{"compound": "Ru2Al3", "space_group": "I4/mmm", "system": "interstitial He, another low site, He next to 1 Al and 1 Ru, 1.14 Å from the nearest ideal Al site", "method": "r2SCAN", "minimum He-Al distance [angstrom]": 1.63, "minimum He-Ru distance [angstrom]": 2.00}